{"compound": "WO3 glass", "system": "reaction W-O + H2O → W-OH + H-O of one molecule with one W-O bond, single site chosen for a low-energy product: bond length 1.84 Å, W under attack with 4 O neighbors, departing O with 2 W neighbors and a bond angle of 122°", "method": "rev-vdW-DF2 on r2SCAN+rVV10 geometries", "remark": "the same calculation in r2SCAN+rVV10 missed its lab check on reaction energies; a learned potential made the glass; its cells are open ones, with large voids; the search is unsure in glasses with a metal", "net reaction energy E_rxn (reference: molecule in vacuum and empty glass matrix, negative values favorable) [eV]": -1.23}
{"compound": "gaseous BH2(OH2)", "system": "name: aquadihydridoboron", "method": "r2SCAN-D4//ωB97X-D3(BJ)", "remark": "not checked against measurements; the neutral has a lower form; this method's vertical and adiabatic electronic energies are in an impossible order, so at least one is poor", "adiabatic EA with the anion optimized to a complex of weakly interacting fragments [eV]": 3.39}
{"compound": "wet-etch step in which H3PO4 and H3O⁺ in water jointly break the Si-O bond of the SiO2 cluster model SiF3-OSi(OH)3", "system": "extra explicit H2O: 3, etchant: 1 mol/L, preassociated, mechanism: associative", "method": "ωB97M-V/C-PCM//B3LYP-D4", "remark": "this method missed its lab check; in ωB97M-V/SMD it lies below a neighboring minimum, so is no barrier from that side", "relative Gibbs energy of TS1 (Si-O bond forming and H transfer, 25 °C, separated reactants taken as zero) [kJ mol⁻¹]": 38.2}
{"compound": "VN (vanadium nitride)", "space_group": "P-6m2", "system": "Y substituting for vanadium", "method": "DFT (r2SCAN)", "remark": "a structure wasn't relaxed in its final electronic state", "net Bader charge of yttrium [e]": 1.67, "Y magnetic moment [μ_B]": 0.15, "relaxation volume ΔV_rel [Å3]": 11.5, "shortest Y-N interatomic distance [Å]": 2.20, "shortest Y-V interatomic distance [Å]": 2.69}